Simulation summary

[harmonic transition-state theory on RPBE//rev-vdW-DF2] dissociation of adsorbed cyclo[C(CH3)CH2CH2CH2CH2CH2] into cyclo[C(CH3)CH2CH2CH2CH2CH]* and H* on Mo(110): log10 of the forward rate coefficient in s⁻¹ at 200 °C = 10.5, log10 of the forward rate coefficient in s⁻¹ at 300 °C = 11.0, log10 of the forward rate coefficient in s⁻¹ at 400 °C = 11.3, log10 of the reverse rate coefficient in s⁻¹ per surface site at 300 °C, for unit coverages of the reacting species = 5.9
[harmonic transition-state theory on rev-vdW-DF2] loss of H from the side group of cyclo[C(C(C)(CH3))CHCC(C)CHCH]* to the surface, giving cyclo[C(C(C)(CH2))CHCC(C)CHCH]* + H*, on Ru(10-11) (remark: this method missed its lab check on barriers): log10 of the forward rate coefficient in s⁻¹ at 200 °C = 6.0, log10 of the forward rate coefficient in s⁻¹ at 300 °C = 7.2, log10 of the forward rate coefficient in s⁻¹ at 400 °C = 8.1, log10 of the reverse rate coefficient in s⁻¹ per surface site at 300 °C, for unit coverages of the reacting species = 6.6